Computed values

Calculations on the band of the Si-O stretch of OH bonded to Si (mixed with the bend of OH bonded to Si; the higher in wavenumber of 2 such; one mode per cell) at the reacting site before the step O-SiHCl2* + H2O → O-SiHCl(OH)* + HCl (earlier: SiHCl3 binds at O-H and loses Cl as HCl) on a-SiO₂ surface at a coverage of 4.1 OH/nm² (lateral cell size 1.5 nm²) with rev-vdW-DF2 (remark: one small patch, and a learned potential made the glass) yield an average length of the stretching bonds of 1.604 Å.

With PBEsol, we obtain for the band of the symmetric C-H stretch of CH3 bonded to C (mixed with the antisymmetric C-H stretch of CH3 bonded to O; 2 modes per cell) at the reacting site after the step N-H* + Hf(MeCp)2Me(OMe) → N-Hf(MeCp)2(OMe)* + CH4 on (0001) face of beta-Si₃N₄ carrying 6.0 NH₂ sites and 6.0 NH sites per nm² (lateral cell size 1.5 nm²) (remark: the product may have lower forms) an average length of the stretching bonds of 1.104 Å.

Calculations on the band of the Si-P stretch of PH2 bonded to Si (mixed with the motion of the slab's own bonds; one mode per cell) at the reacting site after the step PH3(g) → PH2* + H* (at two bonded surface atoms (bare Si and bare Si)) on otherwise H-passivated (110) surface of Si (lateral cell size 1.3 nm²) with rev-vdW-DF2 (remark: the product may have lower forms) yield an average length of the stretching bonds of 2.293 Å.

Calculations on the band of the O-H stretch of hydrogen-bonded OH bonded to two Hf (one mode per cell) at the reacting site after the step O-H* + HfBr4 → O-HfBr3* + HBr on (-111) facet of monoclinic HfO₂ hydroxylated to 2.3 terminal and 2.3 bridging OH sites per nm² (lateral cell size 1.3 nm²) with rev-vdW-DF2 (remark: the product may have lower forms) yield an average length of the stretching bonds of 1.016 Å.

Calculations on the band of the O-H stretch of hydrogen-bonded OH2 bonded to Al (the 2nd highest in wavenumber of 6 such; one mode per cell) on AlN(0001) with 0.75 ML OH and 0.25 ML H₂O on the top-layer Al atoms (lateral cell size 1.0 nm²) with r2SCAN+rVV10 (remark: the slab has an unscreened polarization field) yield an average length of the stretching bonds of 1.003 Å and a H···O H-bond distance of 1.72 Å.